1. (V_N + F) near the interface of polar-oriented GaN with overlying Si3N4, 1.4 Å into the GaN from interface 1, the Ga face, (0001), of GaN against Si3N4: DFT-r2SCAN (remark: one site in one model; not checked against measurements) F binding energy (positive if bound) relative to interstitial F 4.9 Å into GaN, Fermi level at the GaN VBM 5.76 eV, Eb (positive = bound) vs. F_i at 4.9 Å depth in GaN, EF = (EV + EC)/2 of GaN 4.31 eV, E_bind(F) w.r.t. F_i 4.9 Å into GaN, positive if bound, EF at CBM(GaN) 2.60 eV